With PET-MAD-S 1.6 (machine-learned potential), we obtain for tetragonal TiW₄ (I4/m) a frequency of the lowest Γ-point optical mode (negative values denote imaginary frequencies) of 137.4 cm^-1.
Calculations on B6P5As (Cm) (+1.12% shear strain between [001] and [010]) with M08-HX yield a theoretical energy band gap of 3.9 eV.